{"formula": "amorphous SiO2 surface with an OH density of 4.1 nm⁻²", "case": "Mo(CO)6 adsorbed on a full inhibitor layer of 2,2,6,6-tetramethyl-3,5-heptanedione (enol) (bound by Hthd + OH* → C11H19O2* + H2O; 1.4 per nm²), less one molecule per cell,, at a gas pressure of 10 Pa, in a 1.45 nm² simulation cell", "xc": "transition-state theory on HSE06-D3(BJ)//r2SCAN+rVV10", "remark": "not checked against measurements; one patch of a glass that a learned potential made; the slab has a lower form; with estimated vibrations", "log10 of the equilibrium fractional coverage by the intact molecule, ignoring reactions (250 °C)": -4.5}